When HfH2Te (R3m) is calculated with HSE06, on the structure from r2SCAN+rVV10, of the electrons alone, at long wavelengths, the HSE06-calculated refractive-index anisotropy Δn is 0.719 and the refractive index from the HSE06 hybrid functional is 3.919. When B4C (Cm) is calculated with HSE06, on the structure from r2SCAN, of the electrons alone, at long wavelengths, the HSE06-calculated refractive-index anisotropy Δn is 0.035 and the refractive index from the HSE06 hybrid functional is 2.550. When B4C (trigonal, R-3m) is measured, the refractive index is 3.231 (at 589 nm). We ran HSE06, on the structure from r2SCAN, of the electrons alone, at long wavelengths on tetragonal strontium hafnate (I4/mcm) and found that its HSE06-calculated refractive-index anisotropy Δn is 0.025 and its refractive index from the HSE06 hybrid functional is 1.970. We ran HSE06, on the structure from r2SCAN+rVV10, of the electrons alone, at long wavelengths on BiScSe3 (Pnma) and found that its HSE06-calculated refractive-index anisotropy Δn is 0.252 and its refractive index from the HSE06 hybrid functional is 3.037.